First-principles data

rhombohedral Rb3Np3TiS8 (R-3m), 237Np nuclear gamma resonance (NGR) spectrum
functional: r2SCAN+rVV10
isomer shift against NpAl2 (Np): 15 mm/s

NpPt5Si (P4/mmm), 237Np Mössbauer spectrum
functional: r2SCAN meta-GGA
isomer shift against NpAl2 (Np): -20 mm/s

Rb2LiNpCl6 (C2/m), 237Np Mössbauer spectrum
functional: r2SCAN meta-GGA
isomer shift against NpAl2 (Np): 29 mm/s

monoclinic PbGa2NpCl8 (P2/m), 237Np nuclear gamma resonance (NGR) spectrum
functional: r2SCAN+rVV10
isomer shift against NpAl2 (Np): -3 mm/s

SrAgNpTe3 (P21/m), 237Np Mössbauer spectrum
functional: r2SCAN+rVV10
isomer shift against NpAl2 (Np): 25 mm/s

tetragonal Cs2BaNp2S7 (I4/mmm), 237Np nuclear gamma resonance (NGR) spectrum
functional: r2SCAN+rVV10
isomer shift against NpAl2 (Np): -22 mm/s

monoclinic K2NpSnS4 (P2/m), 237Np nuclear gamma resonance (NGR) spectrum
functional: r2SCAN+rVV10
isomer shift against NpAl2 (Np): -1 mm/s

Cs2LiNpCl6 (Fm-3m), 237Np Mössbauer spectrum
functional: r2SCAN meta-GGA
isomer shift against NpAl2 (Np): 29 mm/s

BaAg2NpBr8 (P-1), 237Np Mössbauer spectrum
functional: r2SCAN meta-GGA
isomer shift against NpAl2 (Np): -1 mm/s

cubic K2PaNpO6 (Fm-3m), 237Np nuclear gamma resonance (NGR) spectrum
functional: r2SCAN meta-GGA
isomer shift against NpAl2 (Np): -38 mm/s

monoclinic K2TlNpS4 (P2/m), 237Np nuclear gamma resonance (NGR) spectrum
functional: r2SCAN+rVV10
isomer shift against NpAl2 (Np): -12 mm/s

monoclinic Rb3Ce2NpS6 (C2/m), 237Np nuclear gamma resonance (NGR) spectrum
functional: r2SCAN+rVV10
isomer shift against NpAl2 (Np): 23 mm/s

cubic Np3P4 (I-43d), 237Np nuclear gamma resonance (NGR) spectrum
functional: r2SCAN meta-GGA
isomer shift against NpAl2 (Np): 0.00 mm/s

orthorhombic Cs2InNpBr6 (Pmmn), 237Np nuclear gamma resonance (NGR) spectrum
functional: r2SCAN meta-GGA
isomer shift against NpAl2 (Np): 28 mm/s

rhombohedral CaCd2NpO6 (R3), 237Np nuclear gamma resonance (NGR) spectrum
functional: r2SCAN meta-GGA
isomer shift against NpAl2 (Np): -62 mm/s

triclinic KLiNp2Br8 (P-1), 237Np nuclear gamma resonance (NGR) spectrum
functional: r2SCAN meta-GGA
isomer shift against NpAl2 (Np): 30 mm/s